At the HSE level, tetragonal Cu4HfSe4 (space group I-42m) shows a theoretical band-gap energy of 2.44 eV. At the r2SCAN+U level, orthorhombic FeF4 (iron(IV) fluoride) (space group P212121) shows a principal EFG component V_zz at the Fe site of 3.56 ×10²¹ V/m² and an asymmetry parameter of the electric field gradient at Fe of 0.04. At the r²SCAN level, orthorhombic La6In5Al (space group Immm) shows a shortest La–Al distance of 3.35 Å and a shortest La–In distance of 3.38 Å. According to r²SCAN, tetragonal Ta5Nb4Mo (space group P4/mmm) has an average Bader charge of Ta of 0.04 e, an average Bader charge of Nb of 0.11 e and an average Bader charge of Mo of -0.60 e. At the r²SCAN level, tetragonal ZrCuP (space group P4/nmm) shows an average Bader charge of Zr of 1.35 e, an average Bader charge of Cu of 0.10 e and an average Bader charge of P of -1.46 e. At the HSE level, orthorhombic MnGa2WO8 (space group Cmmm) shows a largest magnitude of the magnetisation integrated over one Mn-centred atomic sphere of 2.61 μ_B. According to r²SCAN, tetragonal SrRhCuSb2 (space group P4/nmm) has a Rh 4d electron count per atom (filled states) of 8.6, a barycentre of the filled part of the Rh 4d band referenced to the Fermi energy of -2.47 eV, a Cu 3d electron count per atom (filled states) of 9.8, a barycentre of the filled part of the Cu 3d band referenced to the Fermi energy of -3.53 eV, a Sb 5s electron count per atom (filled states) of 1.7 and a barycentre of the filled part of the Sb 5s band referenced to the Fermi energy of -9.91 eV. According to r²SCAN, tetragonal YRu2Ge2B (space group P4/mmm) has an Y 4d projected DOS at the Fermi level (states/eV per Y atom) of 0.61, a Ru 4d projected DOS at the Fermi level (states/eV per Ru atom) of 0.47, a Ge 4s projected DOS at the Fermi level (states/eV per Ge atom) of 0.042, a Ge 4p projected DOS at the Fermi level (states/eV per Ge atom) of 0.21 and a B 2p projected DOS at the Fermi level (states/eV per B atom) of 0.28. At the r²SCAN level, the 193Ir Mössbauer effect in trigonal LaMgIr2Ga2 (space group P-3m1) shows an iridium isomer shift referenced to metallic iridium of 1.13 mm/s. According to r²SCAN, Y2CrAgC (space group P4/mmm) has a magnetic moment on the yttrium atom of -0.03 μ_B, a magnetic moment on the chromium atom of 2.31 μ_B, a magnetic moment on the silver atom of -0.04 μ_B and a magnetic moment on the carbon atom of -0.23 μ_B. According to r²SCAN, Mg2Pd2In (space group P4/mbm) has an unscreened Drude plasma energy of 6.47 eV, a minimum unscreened ħω_p over polarizations of 6.29 eV, a lowest plasmon energy of 10.85 eV, a −ε_1/ε_2 at 633 nm of 1.4, an opaque-surface solar absorptance α_sol of 23 % and a luminous transmittance of a 10 nm thick film of 35 %. At the r2SCAN+rVV10 level, CoPt3O8 (space group R-3m) shows a mean Bader atomic volume of cobalt of 7.2 Å^3, a mean Bader atomic volume of platinum of 12.9 Å^3 and a mean Bader atomic volume of oxygen of 11.3 Å^3.